Calculated properties

HfPt2S3Se3 (P3m1) by HSE06+D3(BJ) -> calculated lowest direct band-gap energy E_dir 1.411 eV, direction-averaged hole mass m_h (harmonic mean) 0.443 mₑ
NbRuV (I4mm) by mBEEF -> density of states N(E) averaged over approximately E_F ± 0.2 eV 0.761 states/eV per atom, average Fermi velocity 4.337 10⁵ m/s
Pb5Se7 (C2/m) by SOGGA11 -> average volume per atom 27.7 Å^3/atom
IrLaSn3 (I4mm) by PET-OMAD-S (machine-learned potential) -> C11 117.7 GPa, C12 64.43 GPa, C13 67.21 GPa, C33 135.8 GPa, C44 -13.47 GPa
Al2PtPd (P4/mmm) by HSE06 hybrid DFT -> C13 168.6 GPa, C33 204.8 GPa, C44 87.24 GPa, Poisson's ratio (Voigt–Reuss–Hill average) 0.383
ordered Ge0.5Si0.5C (R3m), uniaxial [0001] strain of +1% by HSE06 hybrid DFT -> calculated E_g 1.07 eV
AlGeLa (P-6m2) by DFT (PBEsol) -> density of states N(E) averaged over approximately E_F ± 0.2 eV 0.197 states/eV per atom
LiCaIrH6 (F-43m) by DFT-LDA -> direction-averaged hole mass m_h (harmonic mean) 2.060 mₑ, polycrystalline shear modulus in the Voigt-Reuss-Hill approximation 32.07 GPa, E_VRH 80.26 GPa, C11 99.15 GPa, C12 31.19 GPa
CHf2NNb (R3m) by PET-MAD-S 1.6 (machine-learned potential) -> polycrystalline shear modulus in the Voigt-Reuss-Hill approximation 96.48 GPa, E_VRH 248.3 GPa, C11 359.7 GPa, C12 101.6 GPa, C13 116.2 GPa, C33 357.8 GPa
MoTa2Ti (F-43m) by PET-OMat-S (machine-learned potential) -> K_0 172 GPa
CsLiTe (P4/nmm) by HSE06 hybrid DFT -> calculated lowest direct band-gap energy E_dir 3.211 eV
InLu2S3Sc6 (C2/m) by DFT-LDA (remark: doubtful: it includes the strain energy of another functional's geometry) -> enthalpy of formation -1.09 eV per atom
HgMg2STe2 (Imm2) by DFT-LDA -> enthalpy of formation -0.72 eV per atom
C3Nb3TiW2 (R3) by MACE-MPA-0 (machine-learned potential) -> C44 60.11 GPa, Poisson's ratio (Voigt–Reuss–Hill average) 0.345, speed of sound (longitudinal, polycrystalline) 5.821 km/s, polycrystalline transverse sound velocity 2.832 km/s, Debye characteristic temperature from elastic data 400.1 K
ordered Sr0.5Ca0.5Si2 (I-4m2) by DFT (PBEsol) -> average volume per atom 21.0 Å^3/atom
ordered TiPtNiIn0.5Al0.5 (P-4m2), pressurized to 9 GPa by optB88-vdW -> density of states N(E) averaged over approximately E_F ± 0.2 eV 0.812 states/eV per atom